First-principles data

Within LDA, Cs3 La3 S5 Te1 (Cm, monoclinic) (remark: doubtful: it includes the strain energy of another functional's geometry) is found to have a mixing enthalpy with respect to R3m CsLaTe₂ and R3m CsLaS₂ of 14.15 meV/atom.
Cs3 La3 S1 Te5 (Cm, monoclinic) was studied in vdW-DF (remark: doubtful: it includes the strain energy of another functional's geometry), where its mixing enthalpy with respect to R3m CsLaTe₂ and R3m CsLaS₂ equals 10.08 meV/atom.